With r²SCAN+rVV10, we obtain for the (010) surface of BaMg2Se3 (Immm) (ending in BaMg2Se3 over BaMg2Se3, from the bulk band edges) an electron affinity of 3.07 eV. Calculations on a (001)-oriented surface of ordered In₀.₅GaAl₀.₅O₃ (No. 15) (O-terminated, with 2 O beneath, from the bulk band edges) with r2SCAN meta-GGA yield an electron affinity of 4.65 eV.